HSE06-D3//r2SCAN+rVV10 predicts that Zr(NMe2)4 adsorbed on amorphous HfO2 with 6.7 OH per nm² (not dissociated, surface concentration 0.84E14 cm-2) (remark: not checked against measurements; one small patch, and a learned potential made the glass; at best metastable, as a reacted form is lower in r2SCAN+rVV10; a bond of the surface opens) has an adsorption energy (negative if bound) of -2.20 eV.
HSE06 (partly with r2SCAN force constants) + T-matrix and Boltzmann transport gives an Y<sub>Ga</sub> center in rhombohedral ZnInGaO<sub>4</sub> (space group No. 160) (charge-neutral defect, ordered configuration, averaged over crystal directions) (remark: the same calculation in r2SCAN missed its lab check; the real, disordered material conducts heat much less well) a lattice thermal conductivity at 300 K (1e17 defects/cm³) of 25.4 W/(m K), a lattice thermal conductivity at 300 K (1e18 defects/cm³) of 25.4 W/(m K), a lattice thermal conductivity at 300 K (1e19 defects/cm³) of 25.1 W/(m K), a lattice thermal conductivity at 300 K (1e20 defects/cm³) of 23.0 W/(m K) and a lattice thermal conductivity at 300 K (1e21 defects/cm³) of 16.7 W/(m K).
DD-PBE0 gives self-trapped holes (a peroxide at charge +2) in amorphous In2O3 (Fermi level at the conduction band minimum, against the perfect film) (remark: a learned potential made the glass; not checked against measurements, and a related check on crystals missed) a standard deviation over sites at the top of the valence band of the formation energy (charge +2) of 0.12 eV.
r2SCAN+rVV10 predicts that Be-doped monoclinic Hf<sub>0.5</sub>Zr<sub>0.5</sub>O<sub>2</sub> (P21/c) with Be on 3.12% of cation sites and charge-compensating vacancies on 1.56% of O sites (epitaxially strained to the (111) plane of the polar phase at +2% biaxial strain, in its own lowest-energy orientation, single Zr<sub>16</sub>Hf<sub>15</sub>BeO<sub>63</sub> SQS) has an effective coordination number of Be of 3.0, a mean bond length of Be of 1.561 Å, an effective coordination number of Hf of 6.7, a mean bond length of Hf of 2.124 Å, an effective coordination number of Zr of 6.6 and a mean bond length of Zr of 2.139 Å.
rev-vdW-DF2//r2SCAN+rVV10 predicts that the reaction O-[C3H9Si]* + MoO2Cl2 → O-MoOCl2(O[C3H9Si])* at a full inhibitor layer of (dimethylamino)trimethylsilane (bound by SiMe3(NMe2) + H* → SiC3H9* + C2H7N; 2.8 per nm²) on amorphous SiO<sub>2</sub> with 4.1 OH/nm² (surface cell area 1.45 nm²) (remark: not checked against measurements; one patch of a glass that a learned potential made; the slab has a lower form) has a reaction energy (from the separated reactants to the adsorbed products) of -0.14 eV.
PBEsol on HSE06 geometries gives a Mg<sub>Hf</sub> center in monoclinic HfZrO<sub>4</sub> (space group No. 7) (polar orthorhombic phase, Hf and Zr in alternate (001) planes, charge -1, spin 1/2, about C1 symmetry, nucleus: Zr with 7 O at 2.01 to 2.28 Å, 2.28 Å from the atom with the most spin) a quadrupole coupling eQVzz/h of ⁹¹Zr of -30.7 MHz and a net spin on the atom (in its Voronoi cell) of -0.009 electrons.
DFT-r2SCAN predicts that Ga on Al's site in wurtzite AlN (space group P63mc) (neutral) has a distance from Ga to N (the 3 nearest N) of 1.94 Å, a stretching force constant between Ga and N (the 3 nearest N) of 8.6 eV/Å², a distance from Ga to N (the 4th nearest N) of 1.95 Å and a stretching force constant between Ga and N (the 4th nearest N) of 7.7 eV/Å².
DFT-r2SCAN gives Al on C's site in 3C-SiC (space group F-43m) (charge +1, 2 unpaired electrons) (remark: rough, as its electronic state depends on the k-points) a distance from Al to Si (the nearest Si) of 2.19 Å, a stretching force constant between Al and Si (the nearest Si) of 17.3 eV/Å², a distance from Al to Si (the 2nd to 4th nearest Si) of 2.26 Å and a stretching force constant between Al and Si (the 2nd to 4th nearest Si) of 10.8 eV/Å².
harmonic transition-state theory on r2SCAN+rVV10//rev-vdW-DF2 gives the reaction Ru(CH2CHCHCH2)(PhEt)* → Ru(cyclo[C(CHCH3)CHCHCHCHCH])(CH2CHCHCH2)* + H* on Ru(0001) precovered with 0.6 PhEt per nm² (1.59 nm² cell, PhEt: ethylbenzene) (remark: the same calculation in rev-vdW-DF2 missed its lab check on clean surfaces' barriers; may be too fast, as any rise to the separated fragments isn't counted) a log10 of the forward rate constant in s⁻¹ (200 °C) of 10.4, a log10 of the forward rate constant in s⁻¹ (300 °C) of 10.9, a log10 of the forward rate constant in s⁻¹ (400 °C) of 11.2 and a log10 of the reaction probability per collision from the gas (300 °C, if the layer doesn't block it) of 0.0.
HSE06 ΔSCF on r2SCAN+rVV10 geometries gives a C atom (bonded to 3 H and N; C-N 1.48 Å; one of 7 alike) of intact adsorbed Hf(NMe2)4 on Si<sub>3</sub>N<sub>4</sub> (amorphous, 4.3 NH<sub>2</sub> + 4.3 NH per nm²) (adsorbed at a surface density of 0.86 × 10¹⁴ per cm²) (remark: its lab check passed, but had no case like this; one small patch, and a learned potential made the glass; the surface is metastable, as it has a lower form; a bond of the surface opens) a core-level C 1s binding energy (from the vacuum level of the adsorbate-free surface, calibrated to one measured line) of 289.91 eV.
DFT-HSE06 gives oxygen vacancy with incorporated nitrogen near the interface between amorphous Al<sub>2</sub>O<sub>3</sub> and the amorphous InGa<sub>3</sub>Zn<sub>2</sub>O<sub>8</sub> beneath it (a-Al<sub>2</sub>O<sub>3</sub> side of interface 1, d = 5.2 Å) (remark: one site in one model; a lower structure may be missing; not checked against measurements) a binding energy (positive if bound) relative to a free N atom (charge +2 before and after) of 2.31 eV, a binding energy (positive if bound) relative to a free N atom (Fermi level at the VBM of amorphous InGa3Zn2O8) of 3.88 eV, a binding energy (positive if bound) relative to a free N atom (Fermi level at mid-gap of amorphous InGa3Zn2O8) of 2.45 eV and a binding energy (positive if bound) relative to a free N atom (Fermi level at the CBM of amorphous InGa3Zn2O8) of 5.19 eV.
PBE0-D3(BJ) on r2SCAN+rVV10 geometries predicts that one He atom in a-ZrO<sub>2</sub> (at the minimum-energy site of one simulation cell, centre 2.38 Å from the closest atom of the guest-free glass, closest contact He···O = 2.41 Å) (remark: not checked against measurements; a learned potential made the glass) has a solution energy (from the free gas, negative if bound) of 0.16 eV.
r2SCAN+rVV10//rev-vdW-DF2 predicts that gaseous ZnC10H23NO in the saturated vapor over solid Zn2(C8H18NO)2(Et)2 (C8H18NO has SMILES CC(CC(C)(C)[O-])N(C)C) (molecular crystal, space group P-1, Z = 1 in the primitive cell) (remark: the same calculation in rev-vdW-DF2 missed its lab check on differences between like compounds; melting and decomposition are ignored) has a mole fraction (at the temperature where the vapor pressure is 1 Torr) of 0.0021.
DFT-PBEsol gives the Σ41 (540)[001] symmetric tilt grain boundary in fcc Ir (remark: the same calculation in r2SCAN missed its lab check) a grain boundary energy of 1.714 J/m².
HSE06 ΔSCF on r2SCAN geometries gives a Ga atom (with a share of the trapped electrons; neighbours O at 1.87, 1.90 and 1.91 Å; nearest metal Ga at 2.49 Å; 4.19 Å from the defect) at interstitial H (charge -1; as a hydroxyl; nearest metals Zn at 2.3 Å, Ga at 2.4 Å, Ga at 2.4 Å, In at 2.8 Å and In at 3.2 Å) in amorphous mixed oxide of indium, gallium and zinc in the atomic proportions 1:3:2 (remark: not checked against measurements; a learned potential made the glass; metals trap two of the electrons, and in HSE06 such forms are almost never as stable as charge +1; includes a lasting rearrangement of the glass; without the cell's charged background, about 0.2 eV higher per unit of positive charge) a core-level Ga 2p binding-energy shift (relative to its element's mean in the defect-free film) of -0.34 eV.
r2SCAN+rVV10 gives the reaction Cl* + H* → HCl(g) (recombinative desorption) at neighbouring atoms of two dimers in one row (Si-Cl and Si-H) on otherwise H-covered Si(001)-2×1, calculated in a cell of four dimers (1.18 nm² cell) a zero-point correction to the reaction energy (to the separated products) of -0.08 eV.